{"formula": "Cu₃NiAl₄Se₈", "sg": "P-4, No. 81", "xc": "DFT-r2SCAN", "ΔH_f [eV/atom]": -0.7}
{"formula": "GdIn₃O₆", "sg": "P2₁2₁2₁, No. 19", "xc": "DFT-r2SCAN", "ΔH_f [eV/atom]": -2.3}
{"formula": "Ba₃IrO₆", "sg": "I4/m, No. 87", "xc": "DFT-r2SCAN", "theoretical density [g/cm³]": 7.06, "energy relative to the most stable decomposition products [meV/atom]": -1, "cohesive energy (E_coh) [eV/atom]": 5.26}
{"formula": "LaMnPd₆", "sg": "Fm-3m, No. 225", "xc": "DFT-r2SCAN", "cell volume per atom [Å3/atom]": 17}
{"formula": "FeCoAl₂", "sg": "I4/mmm, No. 139", "xc": "DFT-r2SCAN", "theoretical density [g/cm³]": 5.88, "energy relative to the most stable decomposition products [meV/atom]": 25, "cohesive energy (E_coh) [eV/atom]": 4.51, "DOS at the Fermi level [per eV per atom]": 0.22}
{"formula": "NaCo₂F₆", "sg": "P312, No. 149", "xc": "r2SCAN+U", "largest atom-resolved magnetic moment [μ_B]": 3.15, "saturation magnetisation μ_0M_s [T]": 0.00, "ferromagnetic stabilization energy relative to the lowest competing magnetic order [meV per magnetic atom]": -3}
{"formula": "Nb₂Fe (01-12) surface", "sg": "P-3m1, No. 164", "xc": "DFT-r2SCAN", "electron work function [eV]": 4.4}
{"formula": "SrZrO₃ (01-12) surface", "sg": "R-3, No. 148", "xc": "DFT-r2SCAN", "surface formation energy [J/m^2]": 1.0}
{"formula": "ZnGaGeN₃", "sg": "Pna2₁, No. 33", "xc": "DFT-r2SCAN", "theoretical density [g/cm³]": 6.09, "cohesive energy (E_coh) [eV/atom]": 4.20}
{"formula": "Ti₂VGa", "sg": "Fm-3m, No. 225", "xc": "DFT-r2SCAN", "bulk modulus [GPa]": 123}
{"formula": "YGe₃N₅", "sg": "P2₁2₁2₁, No. 19", "xc": "DFT-r2SCAN", "ΔH_f [eV/atom]": -0.5}
{"formula": "Cr₂Ga₂C", "sg": "P6₃/mmc, No. 194", "case": "double counting: fixed, bands: r2scan, kelvin: 600", "xc": "r2SCAN+DMFT at 600 K with a fixed double counting", "spectral weight on magnetic ions normalised to the total at the poorer edge of the DMFT energy gap, assigned 0 if there is no gap or a broad band sets it [%]": 0.00}
{"formula": "berlinite (AlPO4)", "sg": "P3221", "xc": "r2SCAN+rVV10", "net spin moment [μ_B/atom]": 0.0}
{"formula": "Sc(BH₄)₃", "sg": "Fm-3c, No. 226", "xc": "r2SCANh", "calculated band gap E_g [eV]": 4.8}
{"formula": "BaTiSnO5", "sg": "Pbam", "case": "no spin", "xc": "DFT-r2SCAN", "cell volume per atom [Å3/atom]": 14}
{"formula": "MgTaN2", "sg": "Pnnm", "case": "no spin", "xc": "DFT-r2SCAN", "theoretical density [g/cm³]": 9.38, "cohesive energy (E_coh) [eV/atom]": 6.15}
{"formula": "SrFe₄V₂O₁₂", "sg": "R-3, No. 148", "xc": "r2SCAN+U", "cell volume per atom [Å3/atom]": 12}
{"formula": "NbNi₂As₃", "sg": "P6₃/mmc, No. 194", "xc": "r2SCAN+rVV10", "net spin moment [μ_B/atom]": 0.0}
{"formula": "LaAgSb₂O₅", "sg": "P422, No. 89", "xc": "r2SCAN+rVV10", "net spin moment [μ_B/atom]": 0.0}
{"formula": "YBiIrSe₅", "sg": "Pmn2₁, No. 31", "xc": "r2SCAN+rVV10", "calculated band gap E_g [eV]": 0.0}
{"formula": "PO₂", "sg": "R3m, No. 160", "xc": "r2SCAN+rVV10", "calculated minimum direct energy gap [eV]": 5.47}
{"formula": "Li2Pd2H", "sg": "Cmce", "case": "(001) surface", "xc": "DFT-PBEsol", "electron work function [eV]": 4.2}
{"formula": "Sc₂RhIr₁₁Sn₂B₂ (101) surface", "sg": "P4mm, No. 99", "xc": "DFT-r2SCAN", "surface formation energy [J/m^2]": 2.3}
{"formula": "AlHTe", "sg": "P212121", "xc": "r2SCAN+rVV10", "cell volume per atom [Å3/atom]": 20}